Calculated properties

r2SCAN gives the (110) surface of Ni3ZnAlGe5 (Immm) (no spin) a surface energy per unit area of 1.0 J m⁻².
r2SCAN gives the (111) surface of TiWRu4ZnSn (P4/mmm) a surface energy per unit area of 2.5 J m⁻².
r2SCAN predicts that MnCo6As4(20-21) (P-6m2, no. 187) has a surface energy per unit area of 1.2 J m⁻².
r2SCAN gives the (102) surface of KCu2SiS2F3 (P-4) a surface energy per unit area of 0.3 J m⁻².
r2SCAN predicts that Ru2AlSi(110) (Fm-3m, no. 225) has a surface energy per unit area of 2.3 J m⁻².
r2SCAN gives BaSrY2Al2Ti2O12(110) (Cm, no. 8) a surface energy per unit area of 1.3 J m⁻².
r2SCAN+rVV10 predicts that Cs4HgCdSn2(021) (Pmma, no. 51) has a surface energy per unit area of 0.3 J m⁻².
r2SCAN predicts that the (111) surface of ε-Ti2N (P42/mnm) has a surface energy per unit area of 2.5 J m⁻².
r2SCAN gives the (11-21) surface of ThNb3O6 (P6322) a surface energy per unit area of 1.5 J m⁻².
r2SCAN+rVV10 predicts that Mg4HgCd2ZnSb16(010) (I222, no. 23) has a surface energy per unit area of 0.5 J m⁻².
r2SCAN gives the (100) surface of Co3P (Pnma) a surface energy per unit area of 1.5 J m⁻².
r2SCAN predicts that AlC2P(112) (I-42d, no. 122) has a surface energy per unit area of 2.9 J m⁻².